Calculated properties

DFT (PBEsol) run on RaAuSeF (space group P4/nmm), -1.5% biaxial strain in the (110) plane, other dimensions held (remark: without LO-TO splitting) finished: top optical phonon = 254 cm-1
DFT (r2SCAN) run on Sr-Hg-Ga compound SrHg3Ga (space group I4mm, No. 107), in the unit cell of SrZn3Ga (remark: without LO-TO splitting) finished: top optical phonon = 282 cm-1
DFT (r2SCAN) run on V3As (vanadium arsenide) (space group Pm-3n, No. 223), in the unit cell of V3P (remark: without LO-TO splitting) finished: top optical phonon = 344 cm-1
DFT (PBEsol) run on cuprite (Cu2O), (110)-plane biaxial strain: +2% (remark: without LO-TO splitting) finished: top optical phonon = 654 cm-1; vs observed: unstrained Cu2O (Pn-3m): highest zone-centre phonon = 79 meV, or 637 cm⁻¹ (Γ4- (Γ15-) mode)
EAM (force field) run on Ta5Fe (space group P4/mmm), +2.4% biaxial strain in the (100) plane (remark: without LO-TO splitting) finished: top optical phonon = 201 cm-1
PET-OMAD-S (machine-learned potential) run on Mg2SSe (space group R-3m) (remark: without LO-TO splitting) finished: top optical phonon = 338 cm-1
DFT (PBEsol) run on Mg3Al2O6 (magnesium aluminum oxide) (space group R3m, No. 160), in the unit cell of Mg3Ga2O6 (remark: without LO-TO splitting) finished: top optical phonon = 708 cm-1
PET-OMAD-S (machine-learned potential) run on SrZn2As2 (space group P-3m1) (remark: without LO-TO splitting) finished: top optical phonon = 196 cm-1
DFT (PBEsol) run on MgCu2SiS4 (space group I-42m, No. 121), (001)-plane biaxial strain: +1.5% (remark: without LO-TO splitting) finished: top optical phonon = 490 cm-1
DFT (r2SCAN) run on BaCF (space group C2/m, No. 12), (001)-plane biaxial strain: +1.2% (remark: without LO-TO splitting) finished: top optical phonon = 1904 cm-1
DFT (PBEsol) run on Y-Ag-Al compound Y3Ag2Al (space group P-3m1, No. 164) (remark: without LO-TO splitting) finished: top optical phonon = 243 cm-1
hybrid DFT (HSE06) run on Ru-Rh-Pt compound RuRh2Pt (space group I-4m2, No. 119), +0.5% uniaxial deformation along [001] (remark: without LO-TO splitting) finished: top optical phonon = 219 cm-1
DFT (PBEsol) run on KCdGaTe3 (potassium cadmium gallium telluride) (space group P1, No. 1) (remark: without LO-TO splitting) finished: top optical phonon = 219 cm-1
DFT (r2SCAN) run on Hg6MgS2Se5 (space group R3m) (remark: without LO-TO splitting) finished: top optical phonon = 295 cm-1
DFT (r2SCAN) run on CdGaAlSSe3 (space group P1, No. 1), (001)-plane biaxial strain: +2% (remark: without LO-TO splitting) finished: top optical phonon = 411 cm-1
DFT (r2SCAN) run on Rb2CsKAg4Te4 (space group C2/m) (remark: without LO-TO splitting) finished: top optical phonon = 143 cm-1